DFT results

With PBEsol on HSE06 geometries, we obtain for the Ge-Zr pair (Ge_{Al}–Zr_{Al}) in sapphire (Al2O3) (charge +1, spin 1/2, about C3 symmetry, nucleus: Al with 6 O at 1.83 to 1.98 Å, 3.41 Å from the atom with the most spin, mean of 3 alike) (remark: this charge is never the stable one) a quadrupole coupling eQVzz/h of ²⁷Al of 2.74 MHz and a net spin on the atom (in its Voronoi cell) of 0.002 electrons.
With PBEsol on HSE06 geometries, we obtain for the B-vacancy pair (B_{Al}–V_{N}) in AlN (charge 0, spin 1/2, about Cs symmetry, nucleus: Al with 4 N at 1.88 to 1.91 Å, 2.87 Å from the atom with the most spin, mean of 2 alike, the higher in isotropic coupling's size of 2 such) a quadrupole coupling eQVzz/h of ²⁷Al of 1.73 MHz and a net spin on the atom (in its Voronoi cell) of 0.018 electrons.
Calculations on Al on Si's site next to N on O's site in ZrSiO4 (I41/amd) (charge +3, spin 1/2, about C1 symmetry, nucleus: Al with 4 O at 1.70 to 1.81 Å, part of the defect, 2.94 Å from the atom with the most spin) with HSE yield a quadrupole coupling eQVzz/h of ²⁷Al of -13.4 MHz, a field-gradient asymmetry η of 0.65 and a net spin on the atom (in its Voronoi cell) of 0.000 electrons.
Calculations on the Al-Mg pair (Al_{Ga}–Mg_{Ga}) in β-Ga2O3 (charge +1, spin 1, on the Ga site with 6 O at a mean 2.00 Å and the Ga site with 6 O at a mean 2.00 Å, about C1 symmetry, nucleus: Al with 6 O at 1.88 to 2.00 Å, part of the defect, 4.9 Å from the atom with the most spin) with r²SCAN on HSE06 geometries yield a quadrupole coupling eQVzz/h of ²⁷Al of 3.83 MHz and a net spin on the atom (in its Voronoi cell) of -0.007 electrons.
With HSE, we obtain for the Al-Cu pair (Al_{Zn}–Cu_{Zn}) in ZnO (charge +1, spin 1/2, about Cs symmetry, nucleus: Al with 4 O at 1.77 to 1.79 Å, part of the defect, 3.28 Å from the atom with the most spin) a quadrupole coupling eQVzz/h of ²⁷Al of -0.57 MHz and a net spin on the atom (in its Voronoi cell) of 0.000 electrons.
Calculations on the Al-Hf pair (Al_{Si}–Hf_{Si}) in low quartz (SiO2) (charge 0, spin 1/2, about C1 symmetry, nucleus: Al with 4 O at 1.68 to 1.79 Å, part of the defect, 1.79 Å from the atom with the most spin) with PBEsol on HSE06 geometries (remark: HSE06, which gave the structure, may spread the hole too far) yield a quadrupole coupling eQVzz/h of ²⁷Al of 13.4 MHz and a net spin on the atom (in its Voronoi cell) of -0.009 electrons.